Calculated properties

formula & system & method & remark & result \\
\hline
N on Si's site near the interface of SiO2 on the polar faces of 4H-SiC & 0.6 Å into the 4H-SiC from interface 2, the C face, (000-1), of 4H-SiC against SiO2, at a site bonded to 4 C & HISS & one site in one model; one charge is only metastable; includes a wider rearrangement of the stack; its depth differs with its charge; the same calculation in HSE06 missed its lab check & +3/+2 CTL referenced to the 4H-SiC VBM -1.22 eV; +2/+1 CTL referenced to the 4H-SiC VBM -0.54 eV \\
one C atom replacing Si in the vicinity of the Al$_2$O$_3$/4H-SiC(0001) interface & 1.0 Å into the 4H-SiC from interface 1, the Si face, (0001), of 4H-SiC against Al2O3, at a site bonded to 3 C + 1 O & HISS & one site in one model; a metastable level in HSE06; includes a wider rearrangement of the stack; not converged with the cell's size; an unsure charge correction; the same calculation in HSE06 missed its lab check & -1/-2 CTL referenced to the 4H-SiC VBM 1.99 eV \\